Simulation summary

Within r2SCAN+rVV10+SOC, the (100) facet of Al<sub>2</sub>GaRu<sub>2</sub>Pt [Cmmm] (10.6 Å thick film) (remark: doubtful: it includes the strain energy of another functional's geometry) is found to have a surface energy per unit area of 2.47 J m⁻².
Within r2SCAN meta-GGA, Ga<sub>2</sub>In<sub>2</sub>P<sub>3</sub>As [Pmm2] is found to have a calculated band-gap energy of 1.05 eV.
A neutral Rh vacancy in Li4RhH4 [I4/m] (36-atom cell) was studied in GGA-PBEsol, where its avg. 1NN radial relaxation around the defect (+ outward, − inward) equals 0.407 Å and its max. displacement of host atoms equals 0.410 Å.
Within LAK, a neutral Si-on-Ge antisite (next to 1 Pb and 3 Si) in PbSiGe2 [P3m1] (32-atom cell) is found to have an average DOS within approximately ±0.4 eV of the Fermi level of 0.096 states/eV per atom.
Scandium at the lanthanum position in Hf<sub>2</sub>LaKO<sub>6</sub> [I-42m] (on 1 of 4 sublattice sites) was studied in PET-OMat-S (machine-learned potential), where its substitutional energy equals 1.14 eV.
The (11-20) facet of Ga<sub>3</sub>P<sub>2</sub>Sb [P3m1] (6.0 Å thick film) was studied in DFT-LDA, where its mean NN distance equals 2.374 Å, its film thickness t from the outermost nuclear positions equals 4.914 Å and its minimum nearest-neighbour distance equals 2.302 Å.
Within GGA-PBEsol, Ga<sub>3</sub>PAsSb [P3m1] (remark: doubtful) is found to have a Hill shear modulus of 36.74 GPa, a Young's modulus (Voigt–Reuss–Hill average) of 92.80 GPa, an elastic stiffness coefficient c<sub>11</sub> of 116.8 GPa, an elastic stiffness coefficient c<sub>12</sub> of 43.94 GPa, an elastic stiffness coefficient c<sub>13</sub> of 32.68 GPa and an elastic stiffness coefficient c<sub>33</sub> of 135.5 GPa.
Within HSE06 hybrid DFT, lead at the sodium position in ScNaO<sub>2</sub> [R-3m] (+4.5% biaxial strain in the (0001) plane, 1/7 doping) is found to have a calculated widest gap in the density of states around E<sub>F</sub> of 3.910 eV, a calculated energy separation between the highest filled and lowest empty states of 0.000 eV, a total spin magnetic moment of the cell of 1 Bohr magnetons and a largest local magnetic moment (spin contribution) of 0.191 Bohr magnetons.
AlInP<sub>2</sub> [Cm] was studied in PET-OMAD-S (machine-learned potential), where its E<sub>form</sub> equals -0.37 eV per atom.
NiPdB [Pmn2<sub>1</sub>] was studied in GGA-PBE, where its E<sub>form</sub> equals -0.15 eV per atom.
Antimony at the selenium position in a sheet of In<sub>2</sub>SeS (25% Sb doping) was studied in GGA-PBEsol, where its thickness d from the bottommost to the topmost atom equals 5.759 Å, its mean dopant-site bond length (CN = 3) equals 2.831 Å and its change in the in-plane area per atom equals -1.241 %.
Within GGA-PBEsol, the (010) facet of NiSi [Pmmn] (6.5 Å thick film) is found to have an average DOS within approximately ±0.2 eV of the Fermi level of 0.369 states/eV per atom.
Within GGA-PBE, the (11-20) facet of YLa [P-6m2] (8.9 Å thick film) is found to have an average DOS within approximately ±0.2 eV of the Fermi level of 1.735 states/eV per atom.
Within GGA-PBE, Zn<sub>9</sub>Te<sub>8</sub>Cl [Cm] (intermediate pair configuration) (remark: doubtful: it includes the strain energy of another functional's geometry) is found to have an E<sub>int</sub> of the pair (< 0 for attraction) of 0.260 eV.
Within HSE06@PBE, a (10-10) film of AlN (~8 Å thick) is found to have a CBM depth below vacuum of 2.73 eV.
K<sub>2</sub>Sb<sub>2</sub>HfS<sub>6</sub> [P-3] was studied in GGA-PBEsol, where its lattice parameter a equals 6.762 Å and its lattice parameter c equals 7.316 Å.